Simulation summary

1. reaction Hdmap* → dmap* + H* on Ni(111), Hdmap: 1-dimethylamino-2-propanol, dmap: 1-dimethylamino-2-propoxide: rev-vdW-DF2 oxygen-hydrogen distance in the activated complex (bond being broken) 1.43 Å, imaginary frequency of the transition state (magnitude, rigid slab) 1039 cm^-1, q_ads(TS), net Bader charge -0.30 e, ZPVE correction to the forward barrier height -0.20 eV
2. H transfer from CH₃CH₂OH* to iPr-amd* to form HiPr-amd* and CH₃CH₂O* on Co(0001), HiPr-amd: N,N'-diisopropylacetamidine, iPr-amd: N,N'-diisopropylacetamidinate: rev-vdW-DF2 oxygen-hydrogen distance in the activated complex (bond being broken) 1.17 Å, forming N-H bond distance at the TS 1.33 Å, imaginary frequency of the transition state (magnitude, rigid slab) 692 cm^-1, q_ads(TS), net Bader charge -0.57 e, ZPVE correction to the forward barrier height -0.09 eV